Calculated properties

At the RPBE + transition-state theory with a kT/h prefactor level, threefold-coordinated Si atom bonded to two Si and one O, close to the SiO₂/Si(001) interface (1.2 Å into the Si from interface 1, total charge 0, reaction: Si-H → bare Si + H on a nearby anion) (remark: one path at one site in one model; the same calculation in HSE06 missed its lab check) shows a log10 of the ZPE-corrected forward rate constant in s⁻¹ at 125 °C of -19.0 and a log10 of the ZPE-corrected forward rate constant in s⁻¹ at 400 °C of -5.7. According to HISS + transition-state theory with a kT/h prefactor, a near-interface C dangling bond with three Si back-bonds at SiO₂ on both polar faces of 4H-SiC, in model 3 (0.7 Å into the 4H-SiC from interface 2, the C face, (000-1), of 4H-SiC against SiO2, total charge +1, reaction: C-H → bare C + H in a nearby bond) (remark: one path at one site in one model; the bonds that change differ from those named; the same calculation in HSE06 missed its lab check) has a log10 of the ZPE-corrected forward rate constant in s⁻¹ at 125 °C of -24.8 and a log10 of the ZPE-corrected forward rate constant in s⁻¹ at 400 °C of -9.2. At the RPBE + transition-state theory with a kT/h prefactor level, a Si dangling-bond defect with one Si-O and two Si-Si back bonds near the interface between the HfO₂/SiO₂ gate dielectric and Si(001) (model 2) (0.5 Å into the Si from interface 4, the lower (001) face of Si against SiO2, total charge 0, reaction: Si-H → H in one of that atom's back bonds) (remark: one path at one site in one model; the same calculation in HSE06 missed its lab check) shows a log10 of the ZPE-corrected forward rate constant in s⁻¹ at 125 °C of -9.3 and a log10 of the ZPE-corrected forward rate constant in s⁻¹ at 400 °C of 0.0. At the HSE06 + transition-state theory with a kT/h prefactor level, a Si dangling bond (backed by three Si, a centre of the Pb family) near the interface of SiO2 on Si0.75Ge0.25(110) strained to Si (0.7 Å into the Si0.75Ge0.25 from interface 2, total charge 0, reaction: Si-H + H2O → Si-OH + H2) (remark: one path at one site in one model; the bonds that change differ from those named; the reactants have a lower arrangement; not checked against measurements) shows a log10 of the ZPE-corrected forward rate constant in s⁻¹ at 125 °C of -1.8 and a log10 of the ZPE-corrected forward rate constant in s⁻¹ at 400 °C of 4.5. According to r2SCAN + transition-state theory with a kT/h prefactor, an As dangling-bond defect (two Ga back bonds) in the near-interface region of the Al₂O₃/GaAs(001) stack with As-terminated GaAs (0.7 Å into the GaAs from interface 1, the upper As-terminated (001) face of GaAs against Al2O3, total charge 0, reaction: As-H → bare As + H on a nearby anion) (remark: one path at one site in one model; not checked against measurements) has a log10 of the ZPE-corrected forward rate constant in s⁻¹ at 125 °C of -5.5 and a log10 of the ZPE-corrected forward rate constant in s⁻¹ at 400 °C of 2.2. At the HISS + transition-state theory with a kT/h prefactor level, a Si dangling bond (backed by three Si) near the interface of HfO2 on Si(001) (0.6 Å into the Si from interface 1, the upper (001) face of Si against HfO2, total charge 0, reaction: Si-H + HF → Si-F + H2) (remark: one path at one site in one model; an end point may not be fully relaxed; more than one step, with one saddle converged; not checked against measurements) shows a log10 of the ZPE-corrected forward rate constant in s⁻¹ at 125 °C of -4.3 and a log10 of the ZPE-corrected forward rate constant in s⁻¹ at 400 °C of 3.0. At the HISS + transition-state theory with a kT/h prefactor level, a Si dangling bond (backed by two Si and one Ge, a centre of the Pb family) near the interface of SiO₂ on Si₀.₅Ge₀.₅(001) strained to the silicon lattice (0.9 Å into the Si0.5Ge0.5 from interface 1, total charge 0, reaction: Si-Cl + H2O → Si-OH + HCl) (remark: one path at one site in one model; not checked against measurements) shows a log10 of the ZPE-corrected forward rate constant in s⁻¹ at 125 °C of 4.3, a log10 of the ZPE-corrected forward rate constant in s⁻¹ at 400 °C of 8.1, a log10(k_reverse [s⁻¹]) at 125 °C, incl. ZPE of 8.5 and a log10(k_reverse [s⁻¹]) at 400 °C, incl. ZPE of 10.5. At the r2SCAN + transition-state theory with a kT/h prefactor level, an O vacancy near the interface of orthorhombic Hf0.5Zr0.5O2(100) on amorphous Al2O3 (0.0 Å into the amorphous Al2O3 from interface 1, total charge +2, reaction: H in the O vacancy + H on a nearby anion → the vacancy + H2) (remark: one path at one site in one model; not checked against measurements) shows a log10 of the ZPE-corrected forward rate constant in s⁻¹ at 125 °C of 1.7 and a log10 of the ZPE-corrected forward rate constant in s⁻¹ at 400 °C of 6.5. According to HSE06 + transition-state theory with a kT/h prefactor, an O vacancy near the interface of SiO2 on the polar faces of Al0.25Ga0.75N (5.9 Å into the amorphous SiO2 from interface 1, the metal face, (0001), of Al0.25Ga0.75N against SiO2, total charge +1, reaction: among the atoms of Si-H-Si, a step that breaks O-Si and Si-H and forms Ga-O and O-H) (remark: one path at one site in one model; a more direct path may be much lower; may include a change elsewhere in the stack; more than one step, with one saddle converged; not checked against measurements) has a log10 of the ZPE-corrected forward rate constant in s⁻¹ at 125 °C of -33.3, a log10 of the ZPE-corrected forward rate constant in s⁻¹ at 400 °C of -14.2, a log10(k_reverse [s⁻¹]) at 125 °C, incl. ZPE of 7.8 and a log10(k_reverse [s⁻¹]) at 400 °C, incl. ZPE of 10.1. According to r2SCAN+rVV10 + transition-state theory with a kT/h prefactor, a regular Al-O bond near the interface of amorphous-Al₂O₃-supported orthorhombic HfO₂(100) (1.1 Å into the amorphous Al2O3 from interface 1, total charge 0, reaction: Al-O + H2 → Al-H + H-O) (remark: one path at one site in one model; may include a change elsewhere in the stack; r2SCAN's zero-point terms may not suit the hybrids; not checked against measurements) has a log10 of the ZPE-corrected forward rate constant in s⁻¹ at 125 °C of 4.2, a log10 of the ZPE-corrected forward rate constant in s⁻¹ at 400 °C of 8.0, a log10(k_reverse [s⁻¹]) at 125 °C, incl. ZPE of 7.9 and a log10(k_reverse [s⁻¹]) at 400 °C, incl. ZPE of 10.2. According to HSE06+D3(BJ) + transition-state theory with a kT/h prefactor, a twofold-coordinated O with a dangling bond (bonded to two Hf) near the a-HfO₂/monolayer-MoS₂ interface (1.2 Å into the amorphous HfO2 from interface 1, total charge 0, reaction: O-H + H′2 → O-H′ + HH′) (remark: one path at one site in one model; not checked against measurements) has a log10 of the ZPE-corrected forward rate constant in s⁻¹ at 125 °C of -1.8, a log10 of the ZPE-corrected forward rate constant in s⁻¹ at 400 °C of 4.5, a log10(k_reverse [s⁻¹]) at 125 °C, incl. ZPE of -1.8 and a log10(k_reverse [s⁻¹]) at 400 °C, incl. ZPE of 4.4. According to HSE06 + transition-state theory with a kT/h prefactor, a near-interface Ge dangling bond with three Ge back-bonds at GeO₂/Ge(001) (0.9 Å into the Ge from interface 1, total charge 0, reaction: Ge-H + HCl → Ge-Cl + H2) (remark: one path at one site in one model; not checked against measurements) has a log10 of the ZPE-corrected forward rate constant in s⁻¹ at 125 °C of -7.9, a log10 of the ZPE-corrected forward rate constant in s⁻¹ at 400 °C of 0.8, a log10(k_reverse [s⁻¹]) at 125 °C, incl. ZPE of -0.7 and a log10(k_reverse [s⁻¹]) at 400 °C, incl. ZPE of 5.1. According to LC-ωPBE + transition-state theory with a kT/h prefactor, a regular Si-O bond near the interface of monoclinic HfO2(001) on amorphous SiO2 (0.6 Å into the amorphous SiO2 from interface 1, total charge 0, reaction: Si-O + a free H atom → Si• + H-O) (remark: one path at one site in one model; the bonds that change differ from those named; the path may cross electronic states; not checked against measurements) has a log10 of the ZPE-corrected forward rate constant in s⁻¹ at 125 °C of 4.1 and a log10 of the ZPE-corrected forward rate constant in s⁻¹ at 400 °C of 7.9. At the HISS + transition-state theory with a kT/h prefactor level, V_O near the a-SiO₂/1L-MoS₂ interface (4.5 Å into the amorphous SiO2 from interface 1, total charge +1, reaction: Si-H-Si → Si-Si + H on a nearby anion) (remark: one path at one site in one model; not checked against measurements) shows a log10 of the ZPE-corrected forward rate constant in s⁻¹ at 125 °C of -14.7 and a log10 of the ZPE-corrected forward rate constant in s⁻¹ at 400 °C of -3.2. At the r2SCAN + transition-state theory with a kT/h prefactor level, V_O near the interfaces of SiO₂ on polar-terminated GaN (1.8 Å into the amorphous SiO2 from interface 2, the N face, (000-1), of GaN against SiO2, total charge +1, reaction: H in the O vacancy → the vacancy + H on a nearby anion) (remark: one path at one site in one model; not checked against measurements) shows a log10 of the ZPE-corrected forward rate constant in s⁻¹ at 125 °C of -3.7, a log10 of the ZPE-corrected forward rate constant in s⁻¹ at 400 °C of 3.3, a log10(k_reverse [s⁻¹]) at 125 °C, incl. ZPE of 4.2 and a log10(k_reverse [s⁻¹]) at 400 °C, incl. ZPE of 8.0. According to HSE06 + transition-state theory with a kT/h prefactor, an O vacancy near the interface of Al2SiO5 on GaN(0001) (2.4 Å into the amorphous Al2SiO5 from interface 1, the Ga face, (0001), of GaN against Al2SiO5, total charge 0, reaction: Si-Si + H2 → Si-H + H-Si) (remark: one path at one site in one model; the reactants have a lower arrangement; not checked against measurements) has a log10 of the ZPE-corrected forward rate constant in s⁻¹ at 125 °C of 6.3 and a log10 of the ZPE-corrected forward rate constant in s⁻¹ at 400 °C of 9.2. According to HSE06 + transition-state theory with a kT/h prefactor, an As dangling bond (backed by three Ga) near the interface of HfO₂ on GaAs(110) (1.3 Å into the GaAs from interface 1, the upper (110) face of GaAs against HfO2, total charge +1, reaction: As-H + H on an anion → bare As + H2) (remark: one path at one site in one model; an end point may not be fully relaxed; more than one step, with one saddle converged; HSE06 and r2SCAN have different tops; not checked against measurements) has a log10 of the ZPE-corrected forward rate constant in s⁻¹ at 125 °C of -8.2 and a log10 of the ZPE-corrected forward rate constant in s⁻¹ at 400 °C of 0.7. At the HSE06 + transition-state theory with a kT/h prefactor level, a near-interface O vacancy in HfO₂/SiO₂/strained Si₀.₅Ge₀.₅(001) (in-plane lattice constant of Si) (0.3 Å into the Si0.5Ge0.5 from interface 1, the upper (001) face of Si0.5Ge0.5 against SiO2, total charge 0, reaction: Si-Si + HF → Si-F + H-Si) (remark: one path at one site in one model; an end point may not be fully relaxed; more than one step, with one saddle converged; not checked against measurements) shows a log10 of the ZPE-corrected forward rate constant in s⁻¹ at 125 °C of 0.5, a log10 of the ZPE-corrected forward rate constant in s⁻¹ at 400 °C of 5.8, a log10(k_reverse [s⁻¹]) at 125 °C, incl. ZPE of -9.2 and a log10(k_reverse [s⁻¹]) at 400 °C, incl. ZPE of 0.1. According to r2SCAN + transition-state theory with a kT/h prefactor, an ordinary Si–O bond near the interface between the SiO₂ film and the Ge(001) surface (1.8 Å into the amorphous SiO2 from interface 1, total charge 0, reaction: Si-O + H2 → Si-H + H-O) (remark: one path at one site in one model; may include a change elsewhere in the stack; not checked against measurements) has a log10 of the ZPE-corrected forward rate constant in s⁻¹ at 125 °C of -18.7, a log10 of the ZPE-corrected forward rate constant in s⁻¹ at 400 °C of -5.5, a log10(k_reverse [s⁻¹]) at 125 °C, incl. ZPE of -0.7 and a log10(k_reverse [s⁻¹]) at 400 °C, incl. ZPE of 5.1. At the RPBE + transition-state theory with a kT/h prefactor level, an O vacancy near the interface of SiO₂ on Si₀.₂₅Ge₀.₇₅(001) at its own lattice constant (0.1 Å into the Si0.25Ge0.75 from interface 1, total charge 0, reaction: Si-Si + H2 → Si-H + H-Si) (remark: one path at one site in one model; may include a change elsewhere in the stack; the reactants have a lower arrangement; not checked against measurements) shows a log10 of the ZPE-corrected forward rate constant in s⁻¹ at 125 °C of -14.1 and a log10 of the ZPE-corrected forward rate constant in s⁻¹ at 400 °C of -2.9. At the r2SCAN + transition-state theory with a kT/h prefactor level, a regular Si-O bond near the interface of Al2O3 on Si(001) (0.0 Å into the Si from interface 1, the upper (001) face of Si against Al2O3, total charge 0, reaction: Si-O + HF → Si-F + H-O) (remark: one path at one site in one model; not checked against measurements) shows a log10 of the ZPE-corrected forward rate constant in s⁻¹ at 125 °C of -15.9, a log10 of the ZPE-corrected forward rate constant in s⁻¹ at 400 °C of -3.9, a log10(k_reverse [s⁻¹]) at 125 °C, incl. ZPE of 1.6 and a log10(k_reverse [s⁻¹]) at 400 °C, incl. ZPE of 6.4. At the HSE06 + transition-state theory with a kT/h prefactor level, an In DB (neighbors: 2 P, 1 O) near the Al₂O₃/InP(001) interface (In-terminated InP) (0.5 Å into the InP from interface 1, the upper cation-terminated (001) face of InP against Al2O3, total charge 0, reaction: In• + HCl → In-Cl + H) (remark: one path at one site in one model; the released atom ends up bonded, not free; a higher saddle may be missing; not checked against measurements) shows a log10 of the ZPE-corrected forward rate constant in s⁻¹ at 125 °C of 5.3 and a log10 of the ZPE-corrected forward rate constant in s⁻¹ at 400 °C of 8.7. At the HISS + transition-state theory with a kT/h prefactor level, an O vacancy near the Al₂O₃/4H-SiC(0001) interface (0.5 Å into the amorphous Al2O3 from interface 2, the C face, (000-1), of 4H-SiC against Al2O3, total charge +1, reaction: H in the O vacancy → the vacancy + H on a nearby anion) (remark: one path at one site in one model; the reactants have a lower arrangement; not checked against measurements) shows a log10 of the ZPE-corrected forward rate constant in s⁻¹ at 125 °C of -19.4 and a log10 of the ZPE-corrected forward rate constant in s⁻¹ at 400 °C of -6.0. According to RPBE + transition-state theory with a kT/h prefactor, a Si dangling bond (backed by two Si and one Ge) near the interface of HfO2/SiO2 on Si0.75Ge0.25(001) strained to Si (0.4 Å into the Si0.75Ge0.25 from interface 1, the upper (001) face of Si0.75Ge0.25 against SiO2, total charge 0, reaction: Si• + NH3 → Si-NH2 + H) (remark: one path at one site in one model; the bonds that change differ from those named; the released atom ends up bonded, not free; not checked against measurements) has a log10 of the ZPE-corrected forward rate constant in s⁻¹ at 125 °C of -2.8 and a log10 of the ZPE-corrected forward rate constant in s⁻¹ at 400 °C of 3.8.